DFT results

| Formula | Space group | System | Functional | Density of states within about 0.2 eV of the Fermi energy [states/eV per atom] | Fermi velocity averaged over the Fermi surface [10⁵ m/s] | Spin polarization near the Fermi level [%] | Largest on-site spin moment [μ_B] |
|---|---|---|---|---|---|---|---|
| CoPt2Al | P3m1 | at 10 GPa | r²SCAN | 0.540 | 4.814 | -5.24 | 1.565 |